(110)-oriented LaAu surface [#63] by r2SCAN -> work function 3.55 eV
La₅PSe₄ [#139] by r2SCAN+rVV10 -> volume 28.0 Å³/atom
MoNiP [P-62m], (11-21) surface by r2SCAN -> adsorption energy of N by r2SCAN -1.49 eV, adsorption energy of O by r2SCAN -1.37 eV, adsorption energy of N less that of O by r2SCAN -0.12 eV
(101)-oriented Pd₃Bi surface [#51] by r2SCAN -> surface energy 1.06 J/m2
(110)-oriented Hf₄Ru₅In surface [#123], slab: large by r2SCAN -> adsorption energy of H2O by r2SCAN -0.85 eV, adsorption energy of NH3 by r2SCAN -1.11 eV, adsorption energy of H2O less that of NH3 by r2SCAN 0.262 eV
ScNbN₂ [#166] by r2SCAN, harmonic -> lowest optical phonon at Γ (negative if imaginary) by r2SCAN 185 cm⁻¹, highest phonon at Γ without the LO shift by r2SCAN 597 cm⁻¹, lowest phonon among the waves that double the cell (negative if imaginary) by r2SCAN -69 cm⁻¹, most imaginary phonon (negative, or 0 if there is none) by r2SCAN -171 cm⁻¹, top of the phonon spectrum by r2SCAN 597 cm⁻¹
NdTe [#225] by PBEsol (remark: 4f levels left out) -> calculated band gap 0.00 eV
(101)-oriented FeCo₄Al surface [#12] by r2SCAN -> surface energy 2.38 J/m2
MgZnSnO₄ [#74] by r2SCAN+rVV10 -> shear modulus 75 GPa, Young's modulus 195 GPa
BaCaPb [#62] by HSE06 -> calculated least direct gap 0.64 eV, calculated band gap with spin-orbit coupling 0.36 eV
Ag₂Ga₂Se₃S [#5] by HSE06 -> calculated band gap 1.59 eV
NaBi₂FeO₆ [#4] by r2SCAN+U -> largest atomic moment 3.89 μB, magnetisation 0.00 T, lead of parallel spins over the best other order -42 meV per magnetic atom
α-B by GW (G₀W₀@r2SCAN) -> calculated band gap 2.11 eV; vs experimental value: B (β-B, R-3m): band gap = 1.5 eV
LiBaP [#194] by HSE06 -> energy of formation -1.05 eV/atom
BaTaO2N [P4/mmm], (201) surface by r2SCAN+rVV10 -> surface energy 1.27 J/m2
Mg₂HgTe₃ [#9] by G₀W₀@r2SCAN (with r2SCAN's spin-orbit coupling added) -> calculated least direct gap by G0W0 with spin-orbit coupling 2.21 eV, calculated excess of the least direct gap over the band gap by G0W0 with spin-orbit coupling 0.00 eV
Cu16In7SbO32 [C2] by r2SCAN+U -> energy of formation -1.12 eV/atom
Ba2InBi3 [Pnma], (101) surface by r2SCAN -> work function 3.23 eV
Mn₃Co₄Ge [#123] by r2SCAN -> shear modulus 119 GPa, Young's modulus 299 GPa
Be8Sn7SiAs12P4 [P1], (210) surface by r2SCAN -> surface energy 0.87 J/m2
celsian (BaAl₂Si₂O₈) by r2SCAN -> bulk modulus 91 GPa
olivine-type Ca₂SiSe₄, gap: HSE06, wavelength: 589, thickness: 500 by r2SCAN with independent particles and HSE06's gap, at 589 nm -> refractive index at 589 nm, if that lies below the direct gap 2.28, birefringence at 589 nm, if that lies below the direct gap 0.060
YCBr [#12] by r2SCAN+rVV10 -> shear modulus 18 GPa, Young's modulus 47 GPa
Y₂PtSi [#38], neutral Y vacancy by r2SCAN -> change of the net moment by a vacancy 0.00 μB